Within hybrid DFT (HSE06), Ru on Ga's site in wurtzite GaN (space group P63mc) (charge 0, spin 1/2, about Cs symmetry, nucleus: Ga with 4 N at 1.95 to 1.96 Å, 3.24 Å from the atom with the most spin, mean of 2 alike) (remark: the isotropic part lacks core polarization) is found to have an isotropic hyperfine parameter a(⁶⁹Ga) of 43.2 MHz and a dipolar hyperfine coupling T(⁶⁹Ga) (A∥ = A_iso + 2T) of 2.06 MHz.
An Ag_Ga center in beta-gallia (charge -1, spin 1/2, on the Ga site with 6 O at a mean 2.00 Å, about C1 symmetry, nucleus: Ga with 6 O at 1.90 to 2.09 Å, 3.08 Å from the atom with the most spin) was studied in r²SCAN on HSE06 geometries (remark: the isotropic part lacks core polarization; in a test radical the isotropic part was over 25% off the all-electron value), where its isotropic hyperfine parameter a(⁶⁹Ga) equals -15.9 MHz and its dipolar hyperfine coupling T(⁶⁹Ga) (A∥ = A_iso + 2T) equals 0.33 MHz.